PBEsol run on TiZr2N3 (No. 71) finished: density of states within about 0.2 eV of the Fermi level = 0.388 states/eV per atom
HSE06 run on TiO2 (No. 180) finished: calculated smallest direct gap = 5.167 eV [lab value: TiO2 (anatase, I41/amd): smallest direct gap = 3.5 eV]
LDA run on ordered MoS0.5Se1.5 (No. 156), iron substitutional on molybdenum (next to 6 Se), 1 out of 8 finished: largest spin moment on one atom = 1.774 μB
r2SCAN run on AlN (Fm-3m), (001) surface, 10.1 Å film finished: surface energy = 1.52 J/m2
PBEsol run on Cu2Sb-type AlMnGe (001) (No. 129), 11.7 Å thin film finished: mean distance to the nearest neighbour = 2.552 Å, distance between the film's outermost nuclei = 9.465 Å, shortest distance between two atoms = 2.517 Å
PBEsol run on Sb2TeSe2, free-standing 2D crystal finished: electron affinity = 4.38 eV
r2SCAN run on CaSb2 (010) (No. 11), 10.7 Å thin film finished: density of states within about 0.2 eV of the Fermi level = 0.666 states/eV per atom
r2SCAN run on AlAgLi2 (No. 216), lead substitutional on aluminum, 1 out of 8 finished: density of states within about 0.4 eV of the Fermi level = 0.309 states/eV per atom
PBE+D3 run on BiSbSeTe2, cadmium substitutional on bismuth in a sheet, 1 out of 4 (remark: doubtful) finished: net spin moment of the cell = 0.005 μB, largest spin moment on one atom = 0.001 μB
PBEsol run on Ag3CuI4 (No. 215) finished: longitudinal speed of sound in a polycrystal = 2.861 km/s, transverse speed of sound in a polycrystal = 1.171 km/s, elastic Debye temperature = 125.0 K
PBE run on fcc Co (110), 7.3 Å thin film (remark: doubtful) finished: mean distance to the nearest neighbour = 2.340 Å, distance between the film's outermost nuclei = 5.873 Å, shortest distance between two atoms = 2.320 Å
PBEsol run on Ga4CdMgO8 (No. 216), neutral cadmium antisite on the gallium site, 28-atom cell, chemical potentials of the pure elements finished: formation energy = 4.13 eV
r2SCAN run on LiAgCO3 (P21) (remark: doubtful: it includes the strain energy of another functional's geometry) finished: energy of mixing from Ag2CO3 and Li2CO3 in the P21/m structure = 10.88 meV/atom
PBE run on Al6As5Sb (No. 156), germanium substitutional on arsenic (site 2 of 5), Ge doping level: 5% finished: lattice constant a = 4.101 Å, lattice constant c = 20.26 Å, mean distance from the doped site to its 4 nearest neighbours = 2.451 Å, change in volume per atom = -0.034 %
PET-OMat-S (machine-learned potential) run on ordered Sn0.5Si0.125Ge0.375 (No. 8) finished: energy of mixing from SnGe and SnSi in the Imm2 structure = 6.353 meV/atom
LDA run on 1T-PtSe2, free-standing 2D crystal, 2-layer slab finished: cleavage energy = 0.42 J/m2